Computed values

Na3Ce2PuS6 (C2/m) by DFT (r2SCAN) -> mean Bader charge on sodium atoms 0.87 e, mean Bader charge on cerium atoms 1.87 e, mean Bader charge on plutonium atoms 1.83 e, mean Bader charge on sulfur atoms -1.36 e
Y4Ir3Ge (Pmm2) by DFT (r2SCAN) -> ΔEf -0.88 eV atom⁻¹